DFT-r2SCAN run on Si3Ge (P-4m2) containing 1.5×10²¹ Sb atoms/cm³ in place of 4.17% of the Si atoms, ordered alloy, periodic array of neutral dopants, site beside 2 Si and 2 Ge, at the undoped r2SCAN lattice, site symmetry mm2, no spin-orbit coupling (remark: the same calculation in HSE06 missed its lab check; another form is close in energy, and other methods may prefer it; the sampled k-points may miss some valleys) finished: EF − E_VBM = 1.057 eV, optical effective mass of the conduction electrons = 0.465 m_e, bare free-carrier plasmon energy = 2.11 eV